Simulation summary

formula & space group & system & theory & remark & γ_surf [J/m2] \\
\hline
BaNiGe & Cmce, no. 64 & (0 0 1) surface, 7.7 Å thick film & MACE-MPA-0 (machine-learned potential) & - & 0.86 \\
Ca2PtAu & Amm2, no. 38 & (0 1 0) surface, 5.8 Å thick film & rev-vdW-DF2 & doubtful: it includes the strain energy of another functional's geometry & 1.10 \\
Cd3SSeTe & P63mc, no. 186 & (10-10) surface, 3.8 Å thick film & PET-OMAD-S (machine-learned potential) & - & 0.24 \\
Al5Si & P-62m, no. 189 & (10-10) surface, 4.2 Å thick film & HSE12s & doubtful: it includes the strain energy of another functional's geometry & 1.02 \\
Y6FeSn2 & P-62m, no. 189 & (10-10) surface, 20.9 Å thick film & HSE06 & doubtful: it includes the strain energy of another functional's geometry & 1.17 \\
Nb8Co & I4/mmm, no. 139 & (1 0 0) surface, 19.2 Å thick film & PET-OMat-S (machine-learned potential) & - & 2.38 \\
LaYAgCu & P4mm, no. 99 & (1 1 0) surface, 7.5 Å thick film & r2SCAN & - & 0.97 \\
HfTiN2 & P-3m1 & (10-10) surface, 6.2 Å film & r2SCAN & - & 2.72 \\
LiAlO2 & I41/amd & (110) surface, 9.6 Å film & PBEsol+D3(BJ) & doubtful: it includes the strain energy of another functional's geometry & 2.95 \\
Al5NP3As & Imm2 & (100) surface, 5.6 Å film & LDA & doubtful: it includes the strain energy of another functional's geometry & 1.17 \\
MoRh2 & Pnma, no. 62 & (1 0 0) surface, 7.1 Å thick film & BEEF-vdW & doubtful: it includes the strain energy of another functional's geometry & 2.59 \\
LuAgTe2 & P-421m, no. 113 & (1 0 1) surface, 7.7 Å thick film & PBEsol & - & 0.50 \\
InAl4P2As3 & Imm2 & (100) surface, 6.0 Å film & PBEsol+D3(BJ) & doubtful: it includes the strain energy of another functional's geometry & 1.11 \\
TiNbMo2N4 & P-6m2, no. 187 & (11-20) surface, 7.1 Å thick film & vdW-DF-cx & doubtful: it includes the strain energy of another functional's geometry & 3.16 \\
Pb2CdSnSe4 & R3m & (11-20) surface, 10.5 Å film & revTPSS & doubtful: it includes the strain energy of another functional's geometry & 0.36 \\
Ti3VC2Sb2 & P3m1 & (11-20) surface, 8.0 Å film & PET-OMAD-S (machine-learned potential) & - & 1.98 \\
Ca5LaN4 & C2/m & (010) surface, 3.6 Å film & r²SCAN+SOC & doubtful: it includes the strain energy of another functional's geometry & 0.83 \\
Al2WO6 & P-31m, no. 162 & (11-20) surface, 9.5 Å thick film & HSE06 & - & 1.25 \\
Sr2Ca2Zn3 & R-3m, no. 166 & (0001) surface, 8.8 Å thick film & r2SCAN & - & 0.30 \\
orthorhombic TlO4Cl & Pnma & (100) surface, 9.3 Å film & MACE-MPA-0 (machine-learned potential) & - & 0.13 \\
Ag8Ge & I4/mmm, no. 139 & (1 0 0) surface, 8.6 Å thick film & PET-OMat-S (machine-learned potential) & - & 0.83 \\
Mg2Cd3Se3Te2 & R3m & (11-20) surface, 4.4 Å film & r2SCAN & - & 0.30 \\
Sc2BiS & R-3m, no. 166 & (11-20) surface, 5.7 Å thick film & HISS & doubtful: it includes the strain energy of another functional's geometry & 0.86 \\
HfAuN & I4/mmm, no. 139 & (1 0 0) surface, 7.7 Å thick film & MACE-MPA-0 (machine-learned potential) & - & 1.41 \\